Computed values

Formula; Case; Method; Remark; Result
(0001) surface of wurtzite CoO bearing 5.7 bridging OH groups per square nanometre, representing cobalt native oxide; reaction MoO2Cl2 → MoO2Cl* + Cl*, 1.40 nm² cell, gas at 10 Pa; transition-state theory on HSE06-D3(BJ)//r2SCAN+rVV10; "r2SCAN+rVV10 missed its lab check on sticking probabilities; other bonds change too"; log10 of the backward rate constant (s⁻¹) at 250 °C 5.9
non-crystalline In–Ga–Zn oxide with [In]:[Ga]:[Zn] = 3:2:1; "Ga atom (bonded to 5 O; to 6 O without the defect; 2.37 Å from the defect) at an O vacancy holding one H (charge +1; as H on metal; the missing O was bonded to 2 In and 2 Ga; nearest metals In at 2.0 Å, Ga at 2.3 Å, In at 2.3 Å, Ga at 2.4 Å and In at 2.9 Å)"; r2SCAN; "such values missed their lab check; a learned potential made the glass"; "NQCC C_Q for Ga-71 -9.4 MHz; EFG asymmetry parameter η 0.29"